DFT results

| Formula | Space group | Functional | Result | experiment |
|---|---|---|---|---|
| Sb2Se2S | R-3m, rhombohedral | r²SCAN+rVV10, averaged at 300 K | mean hole effective mass m_h* 0.19 m₀ | - |
| HgSc2O4 | Fd-3m, cubic | a calculation of effective masses (r²SCAN on HSE06's structure, without spin-orbit coupling) | minimum eigenvalue of the hole effective-mass tensor 1.51 m₀; m_h* along the heaviest direction 1.51 m₀; VB1–VB2 splitting at the VBM 0.00 eV; minimum energy separation to the next conduction band for states near the CBM 2.19 eV; closest approach in energy of the top valence band to the next lower band around the VBM 0.00 eV; magnitude of the exchange splitting of the conduction band edge 0.00 eV | - |
| avogadrite (KBF4) | Pnma | r²SCAN+rVV10 | calculated density 2.69 g/cc; formation energy with respect to competing phases -287 meV atom⁻¹; cohesive energy of the solid 5.08 eV per atom | density 2.5 g/cm³ (printed as relative density) |
| HfGeTe | P4/nmm, tetragonal | r²SCAN | ρ(300 K) 27.5 μΩ cm | - |
| YbInGa | P6_3mc, hexagonal | r²SCAN | ρ_ph(300 K) along the best-conducting direction (r2SCAN) 16.05 μΩ cm; resistivity ratio of the least conductive to the most conductive direction at the r2SCAN level 2.51; phonon-limited resistivity at 77 K from the Ziman formula (r2SCAN) 3.83 μΩ cm; r2SCAN relative temperature coefficient of the electron-phonon resistivity, d(ln ρ)/dT, at room temperature 0.349 % per K; Drude relaxation time at room temperature (r2SCAN) 51.0 fs; intraband plasma energy at the r2SCAN level 2.19 eV | - |
| TlBiS2 | R3m, rhombohedral | optB86b-vdW | formation energy per atom -0.46 eV per atom | - |
| Ag3GaBr2Cl4 | P31m, trigonal | HSE | computed direct band gap 3.34 eV | - |
| RuZn3 | Pm-3m, cubic | PBEsol with the coupling to phonons | Sommerfeld constant γ 4.42 mJ/(mol K²) | - |
| ZrNbSi | I4/mmm, tetragonal | PET-OMAD, quasi-harmonic to first order (on a structure that the potential relaxed and DFT didn't) | orientationally averaged coefficient of linear thermal expansion α at room temperature from a machine-learned interatomic potential 7.7 ppm/°C; MLIP-predicted mean CLTE, 300 K to 1000 K 8.3 ppm/°C; Grüneisen γ (300 K, ML potential) 1.51; a-axis CTE at room temperature (MLIP) 8.9 ppm/°C; coefficient of thermal expansion in the b direction at room temperature calculated with a machine learning interatomic potential 8.9 ppm/°C; thermal expansion coefficient along the c axis at room temperature from a machine-learned potential 5.3 ppm/°C | - |
| AlTaO4 | C2/m, monoclinic | r²SCAN | fraction of the phonon thermal conductivity carried by interband tunneling at room temperature (r2SCAN BTE) 2 %; max/min LTC anisotropy at room temperature (DFT-r2SCAN + BTE) 1.53; minimum principal component of κ_ph(300 K) from the BTE at the r²SCAN level 14.98 W m⁻¹ K⁻¹; average phonon linewidth-to-frequency ratio at room temperature from the Boltzmann transport equation with r2SCAN 1.3 %; largest principal value of the r2SCAN BTE lattice thermal conductivity tensor at room temperature 22.98 W m⁻¹ K⁻¹; phonon mean free path at 50% cumulative lattice thermal conductivity at room temperature (BTE, r2SCAN) 100.9 nm | - |
| SrNpN3 | Pm-3m, cubic | r²SCAN | average volume per atom 14.7 Å3/atom | - |
| KTi2TaS6 | P-31m | r²SCAN+rVV10, from the optical spectrum | intraband plasma frequency 3.03 eV | - |
| (CF4)(ClF) | R3m, rhombohedral | HSE | computed direct band gap 5.13 eV | - |
| BiAlBr6 | P-1 | r²SCAN+rVV10 | electron density-of-states effective mass 1.15 m₀; effective electron mass m_n* in the direction of lowest mass 0.47 m₀; heaviest principal electron mass 2.09 m₀; splitting between the lowest and next conduction bands at the conduction band minimum 0.45 eV; m*_DOS,h 7.52 m₀; minimum eigenvalue of the hole effective-mass tensor 2.37 m₀ | - |
| TbCd3 | P6_3/mmc, hexagonal | GGA-PBEsol | full-QHA α_V/3 at room temperature (PBEsol) 20.3 ppm/°C; fraction of the positive expansion contribution compensated by NTE modes (mode Grüneisen parameter γ_i < 0) at room temperature, calculated with PBEsol 0.0 %; adiabatic temperature rise per unit pressure at room temperature (PBEsol) 8.7 K/GPa | - |
| NaZr2N3 | Cm, monoclinic | r²SCAN | magnetization M 0.00 μ_B/atom | - |